According to DFT (PBEsol), HT-CoLiO₂ (-1% biaxial strain in the (11-20) plane) (remark: doubtful) has a directional harmonic mean hole mass ⟨1/mh*⟩⁻¹ of 3.876 m_0.

According to PBE+D4, Sb₂SSeI₂ [Pmn2₁, no. 31] (-1.2% uniaxial strain along [010]) has a directional harmonic mean hole mass ⟨1/mh*⟩⁻¹ of 0.994 m_0.

At the DFT (PBEsol) level, Os₂Si₃ [Pbcn, no. 60] (+3% biaxial strain in the (001) plane) shows a directional harmonic mean hole mass ⟨1/mh*⟩⁻¹ of 0.740 m_0, a ΔE vs. the undeformed cell of 35.11 meV atom⁻¹ and an average in-plane stress (tensile positive) of 12.91 GPa.

According to DFT (r2SCAN), ScYN₂ [P4/mmm, no. 123] has a directional harmonic mean hole mass ⟨1/mh*⟩⁻¹ of 0.360 m_0.

According to DFT (r2SCAN), TiPbSr₂O₆ [I4/m, no. 87] (remark: doubtful) has a directional harmonic mean hole mass ⟨1/mh*⟩⁻¹ of 2.226 m_0.

At the DFT (PBEsol) level, MgZnSi2O6 [R3] (+1% biaxial strain in the (10-10) plane) (remark: doubtful) shows a directional harmonic mean hole mass ⟨1/mh*⟩⁻¹ of 2.463 m_0.

According to r2SCAN+rVV10, AgLiCl₂ [R-3m, no. 166] has a directional harmonic mean hole mass ⟨1/mh*⟩⁻¹ of 1.028 m_0.

According to DFT (PBE), YGa2Al3N6 [P3m1] (+3% biaxial strain in the (11-20) plane) has a directional harmonic mean hole mass ⟨1/mh*⟩⁻¹ of 0.517 m_0, a ΔE vs. the undeformed cell of 22.14 meV atom⁻¹ and an average in-plane stress (tensile positive) of 9.602 GPa.

According to RPBE, TiSiC2 [P3m1] (-1.2% biaxial strain in the (0001) plane) (remark: doubtful) has a directional harmonic mean hole mass ⟨1/mh*⟩⁻¹ of 0.905 m_0.

According to DFT (PBE), Ti₂SrBaO₆ [Amm2, no. 38] (+3% biaxial strain in the (001) plane, other dimensions held) (remark: doubtful) has a directional harmonic mean hole mass ⟨1/mh*⟩⁻¹ of 1.266 m_0 and a ΔE vs. the undeformed cell of 23.81 meV atom⁻¹.

According to DFT (PBE), K2SnCl6 [Fm-3m] (+2.4% uniaxial strain along [110]) (remark: doubtful) has a directional harmonic mean hole mass ⟨1/mh*⟩⁻¹ of 1.168 m_0.

According to optB88-vdW+U, ZnSnO₂ [P4mm, no. 99] (remark: doubtful) has a directional harmonic mean hole mass ⟨1/mh*⟩⁻¹ of 2.015 m_0.

According to revTPSS, MgGe₃O₄ [P4mm, no. 99] has a directional harmonic mean hole mass ⟨1/mh*⟩⁻¹ of 1.218 m_0.

According to DFT (r2SCAN), InScN₂ [R-3m, no. 166] has a directional harmonic mean hole mass ⟨1/mh*⟩⁻¹ of 0.430 m_0.

According to PW91, LuNbO4 [P-4m2] (at 16 GPa) has a directional harmonic mean hole mass ⟨1/mh*⟩⁻¹ of 1.316 m_0.

According to DFT (PBEsol), YSc2Al3N6 [Cm] has a directional harmonic mean hole mass ⟨1/mh*⟩⁻¹ of 0.539 m_0.

According to DFT (PBEsol), InAl5N6 [P3m1] (+1.8% shear strain between [0001] and [11-20]) has a directional harmonic mean hole mass ⟨1/mh*⟩⁻¹ of 0.773 m_0, a ΔE vs. the undeformed cell of 0.982 meV atom⁻¹ and a shear stress of 1.546 GPa.

At the DFT (PBEsol) level, NaBr [Pm-3m] (on the lattice of NaCl) shows a directional harmonic mean hole mass ⟨1/mh*⟩⁻¹ of 0.806 m_0.

According to DFT (r2SCAN), rutile HfO₂ has a directional harmonic mean hole mass ⟨1/mh*⟩⁻¹ of 2.069 m_0.

At the DFT (PBEsol) level, GeSi₄ [R3m, no. 160] shows a directional harmonic mean hole mass ⟨1/mh*⟩⁻¹ of 0.189 m_0.

According to DFT-LDA, WLi₄O₄ [I4/mmm, no. 139] (remark: doubtful) has a directional harmonic mean hole mass ⟨1/mh*⟩⁻¹ of 0.250 m_0.

At the DFT (PBEsol) level, Cd₃Cu₂P₁₀ [R3m, no. 160] (+1% uniaxial strain along [1-100], other dimensions held) shows a directional harmonic mean hole mass ⟨1/mh*⟩⁻¹ of 0.314 m_0, a ΔE vs. the undeformed cell of 0.876 meV atom⁻¹ and a stress along the uniaxial loading direction (positive for tension) of 1.573 GPa.

According to mBJ, Sr2HfSnO6 [C2/m] (at 8 GPa) (remark: doubtful) has a directional harmonic mean hole mass ⟨1/mh*⟩⁻¹ of 2.401 m_0.

According to DFT-LDA, CaZn6O7 [Imm2] has a directional harmonic mean hole mass ⟨1/mh*⟩⁻¹ of 1.614 m_0.